With RPBE//r2SCAN+rVV10, we obtain for the reaction LaCl* + F* + SiCl4(g) → LaCl2* + SiFCl3(g) at a top La atom (originally bonded to 9 F) on (0001) LaF3 surface (1.33 nm² cell) (remark: not checked against measurements) a reaction energy of the ligand's uptake of -0.35 eV. Calculations on the reaction GaI* + F* + SiI4(g) → GaI2* + SiFI3(g) at a top Ga atom (originally bonded to 5 F) on five-coordinate site of GaF3(01-12) (2.01 nm² cell) with HSE06-D3(BJ)//r2SCAN+rVV10 (remark: not checked against measurements; a state may be metastable) yield a reaction energy of the ligand's uptake of -0.37 eV. Calculations on the reaction Hf* + F* + SiCl4(g) → HfCl* + SiFCl3(g) at a top Hf atom (originally bonded to already come out onto the surface, 6.3 Å from its site, and has 6 F) on fluorinated m-HfO2(-111), F areal density 18.3 × 10¹⁴ cm⁻² (in a rebuilt form of the surface, 1.31 nm² cell) with HSE06-D3(BJ)//r2SCAN+rVV10 (remark: not checked against measurements; the surface has many rebuilt forms, and lower ones may exist; the surface is metastable, as it has a lower form) yield a reaction energy of the ligand's uptake of -0.31 eV. With r2SCAN+rVV10, we obtain for the reaction GaCl2* + F* + SiCl4(g) → GaCl3* + SiFCl3(g) at a top Ga atom (originally bonded to 3 F and 2 O) on surface-fluorinated β-Ga2O3(010), 11.6 F nm⁻² (1.37 nm² cell) (remark: not checked against measurements; a state may be metastable; the surface is metastable, as it has a lower form) a reaction energy of the ligand's uptake of 0.06 eV. Calculations on the reaction Mg* + F* + H2(g) → MgH* + HF(g) at a top Mg atom (originally bonded to 5 F) on MgF2(110) (1.58 nm² cell) with rev-vdW-DF2//r2SCAN+rVV10 (remark: not checked against measurements; a state may be metastable) yield a reaction energy of the ligand's uptake of 2.42 eV. With ωB97M-V//r2SCAN+rVV10, we obtain for the reaction Al* + CF3COOH(g) → Al(CF3COO)* + H* (on O) at a top Al atom (originally bonded to 3 O) on bare α-Al2O3(0001) (1.37 nm² cell) (remark: not checked against measurements) a reaction energy of the ligand's uptake of -2.53 eV. With ωB97M-V//r2SCAN+rVV10, we obtain for the reaction Ni(OH)* + Cl* + H2O(g) → Ni(OH)2* + HCl(g) at a top Ni atom (originally bonded to 5 Cl) on (10-14) NiCl2 surface (1.44 nm² cell) (remark: not checked against measurements) a reaction energy of the ligand's uptake of 0.35 eV. Calculations on the reaction Li* + F* + CH4(g) → Li(CH3)* + HF(g) at a top Li atom (originally bonded to 5 F) on (100) LiF surface (1.18 nm² cell) with HSE06-D3(BJ)//r2SCAN+rVV10 (remark: not checked against measurements) yield a reaction energy of the ligand's uptake of 3.46 eV. Calculations on the reaction Hf(acnac)* + Hacnac(g) → Hf(acnac)2* + H* (on O) (acnac = 4-iminopent-2-en-2-olate) at a top Hf atom (originally bonded to 6 O) on clean m-HfO2(-111) (1.31 nm² cell) with HSE06-D3(BJ)//r2SCAN+rVV10 (remark: not checked against measurements; a state may be metastable) yield a reaction energy of the ligand's uptake of -1.73 eV. With ωB97M-V//r2SCAN+rVV10, we obtain for the reaction Hf(py)* + pyridine(g) → Hf(py)2* (py = pyridine) at the added Hf atom (originally bonded to 6 F) on HfF4(100) with one added HfF4 unit (1.52 nm² cell) (remark: not checked against measurements) a reaction energy of the ligand's uptake of -1.69 eV. Calculations on the reaction InCl3(THF)* + THF(g) → InCl3(THF)2* at a top In atom (originally bonded to 5 O) on clean In2O3(111) surface of the bixbyite phase (1.78 nm² cell) with r2SCAN+rVV10 (remark: not checked against measurements; a state may be metastable) yield a reaction energy of the ligand's uptake of -0.63 eV. Calculations on the reaction ZnCl2* + pyridine(g) → ZnCl2(py)* (py = pyridine) at a top Zn atom (originally bonded to 3 O) on pristine wurtzite ZnO(10-10) (1.34 nm² cell) with ωB97M-V//r2SCAN+rVV10 (remark: not checked against measurements; a state may be metastable) yield a reaction energy of the ligand's uptake of -1.29 eV. With HSE06-D3(BJ)//r2SCAN+rVV10, we obtain for the reaction Mg* + Cl* + H(Me2amd)(g) → Mg(Me2amd)* + HCl(g) (Me2amd = N,N'-dimethylacetamidinate) at a top Mg atom (originally bonded to 5 Cl) on (10-14) MgCl2 surface (1.56 nm² cell) (remark: not checked against measurements) a reaction energy of the ligand's uptake of 0.41 eV. With ωB97M-V//r2SCAN+rVV10, we obtain for the reaction Al* + F* + C2H6(g) → Al(C2H5)* + HF(g) at a top Al atom (originally bonded to 5 F) on 5-fold site of α-AlF3(01-12) (1.92 nm² cell) (remark: not checked against measurements; a state may be metastable) a reaction energy of the ligand's uptake of 2.56 eV. Calculations on the reaction Hf* + F* + HBr(g) → HfBr* + HF(g) at a top Hf atom (originally bonded to 6 F) on amorphous HfF4 (1.39 nm² cell) with ωB97M-V//r2SCAN+rVV10 (remark: not checked against measurements; one site of one small amorphous model) yield a reaction energy of the ligand's uptake of 0.17 eV. With r2SCAN+rVV10, we obtain for the reaction Sn(acac)2* + F* + Sn(acac)2(g) → Sn(acac)3* + SnF(acac)(g) at a top Sn atom (originally bonded to 5 O and 1 F) on surface-fluorinated rutile-type SnO2(110) with an areal F density of 9.3 nm⁻² (1.29 nm² cell) (remark: not checked against measurements; a state may be metastable; crowded by its periodic images; sensitive to the slab's thickness) a reaction energy of the ligand's uptake of 0.62 eV. Calculations on the reaction CuCl* + PEt3(g) → CuCl(PEt3)* at the added Cu atom (originally bonded to 3 Cu) on Cu(111) slab with an adatom (1.37 nm² cell) with rev-vdW-DF2//r2SCAN+rVV10 (remark: not checked against measurements) yield a reaction energy of the ligand's uptake of -1.91 eV. With rev-vdW-DF2//r2SCAN+rVV10, we obtain for the reaction Zr* + F* + Hacac(g) → Zr(acac)* + HF(g) at a top Zr atom (originally bonded to 6 F) on amorphous ZrF4 (a-ZrF4) (1.39 nm² cell) (remark: not checked against measurements; one site of one small amorphous model) a reaction energy of the ligand's uptake of -0.51 eV. With HSE06-D3(BJ)//r2SCAN+rVV10, we obtain for the reaction Cu* + Cl* + HBr(g) → CuBr* + HCl(g) at a top Cu atom (originally bonded to 4 Cl) on (001) CuCl2 surface (1.67 nm² cell) (remark: not checked against measurements; a lower magnetic state may exist) a reaction energy of the ligand's uptake of -0.19 eV. With RPBE//r2SCAN+rVV10, we obtain for the reaction ScCl2* + F* + HCl(g) → ScCl3* + HF(g) at a top Sc atom (originally bonded to 5 F) on five-coordinate site of ScF3(100) (1.62 nm² cell) (remark: not checked against measurements; a state may be metastable) a reaction energy of the ligand's uptake of 0.83 eV. Calculations on the reaction La* + Cl* + HI(g) → LaI* + HCl(g) at a top La atom (originally bonded to 8 Cl) on (10-10) LaCl3 surface (1.96 nm² cell) with r2SCAN+rVV10 (remark: not checked against measurements) yield a reaction energy of the ligand's uptake of -0.05 eV. Calculations on the reaction Sr* + F* + Zn(C2H5)2(g) → Sr(C2H5)* + ZnF(C2H5)(g) at a top Sr atom (originally bonded to 7 F) on SrF2(111) (1.29 nm² cell) with HSE06-D3(BJ)//r2SCAN+rVV10 (remark: not checked against measurements) yield a reaction energy of the ligand's uptake of 1.94 eV. Calculations on the reaction Zr* + F* + Hacac(g) → Zr(acac)* + HF(g) at a top Zr atom (originally bonded to already come out onto the surface, 6.4 Å from its site, and has 6 F) on fluorinated m-ZrO2(-111), F areal density 18.0 × 10¹⁴ cm⁻² (in a rebuilt form of the surface, 1.33 nm² cell) with RPBE//r2SCAN+rVV10 (remark: not checked against measurements; includes a rearrangement of the surface; the surface has many rebuilt forms, and lower ones may exist; the surface is metastable, as it has a lower form) yield a reaction energy of the ligand's uptake of 0.51 eV. Calculations on the reaction Ti* + F* + Hacac(g) → Ti(acac)* + HF(g) at a top Ti atom (originally bonded to 4 O and 2 F) on fluorinated anatase TiO2(101) with an F coverage of 10.3 nm⁻² (1.16 nm² cell) with ωB97M-V//r2SCAN+rVV10 (remark: not checked against measurements) yield a reaction energy of the ligand's uptake of -0.22 eV.